Compound	Symmetry	System	Functional	Remark	⁶⁹Ga isotropic hyperfine coupling [MHz]	Ga-69 dipolar hyperfine constant A_dip (A∥ = A_iso + 2A_dip) [MHz]
wurtzite GaN	P63mc	Ca on Ga's site next to Fe on Ga's site, charge -1, spin 5/2, about Cs symmetry, nucleus: Ga with 4 N at 1.90 to 1.96 Å, 3.21 Å from the atom with the most spin, mean of 2 alike	PBEsol on HSE06 geometries	the isotropic part lacks core polarization	13.5	1.85
β-Ga2O3	C2/m	Re on Ga's site, charge +3, spin 1/2, on the Ga site with 6 O at a mean 2.00 Å, about Cs symmetry, nucleus: Ga with 4 O at 1.81 to 1.92 Å, 3.42 Å from the atom with the most spin, mean of 2 alike	HSE06	the isotropic part lacks core polarization	50.9	4.19